First-principles data

According to VASP (PBE), Ta dissolved in Cu at 575°C under −0.8 GPa (remark: positive pressure is hydrostatic tension) has a solute-vacancy binding energy of 0.0847 eV, a solute's relaxation volume of 8.42 Å³, an attempt frequency of 3.97 THz and a log10 of the solute's D in cm²/s of -12.74.
According to DFT (PBEsol), Si dissolved in Al at 155°C under +0.7 GPa (remark: positive pressure is hydrostatic tension) has a solute-vacancy binding energy of 0.0610 eV, a solute's relaxation volume of -2.75 Å³ and an attempt frequency of 2.34 THz.
According to DFT (PBEsol), Sb in the Ag matrix at 375 °C has a solute-vacancy binding energy of 0.222 eV, a solute's relaxation volume of 6.74 Å³ and an attempt frequency of 2.10 THz.
According to DFT (PBEsol), Pb dissolved in Ag at 100°C under −0.8 GPa (remark: positive pressure is hydrostatic tension) has a solute-vacancy binding energy of 0.259 eV, an exchange barrier of 0.334 eV and a solute's relaxation volume of 8.71 Å³.
According to DFT (PBEsol), Tl dissolved in Cu at 425°C under +0.7 GPa (remark: positive pressure is hydrostatic tension) has a solute-vacancy binding energy of 0.402 eV and an exchange barrier of 0.292 eV.
According to VASP (PBE), Bi dissolved in Ag at 380°C under −0.8 GPa (remark: positive pressure is hydrostatic tension) has a solute-vacancy binding energy of 0.305 eV, an attempt frequency of 1.73 THz and a log10 of the solute's D in cm²/s of -11.71.
At the VASP (PBE) level, Sn in the Cu matrix at 350 °C shows a solute-vacancy binding energy of 0.393 eV, an exchange barrier of 0.372 eV, an activation energy of the solute's diffusion of 1.51 eV and a log10 of the solute's D in cm²/s of -14.25.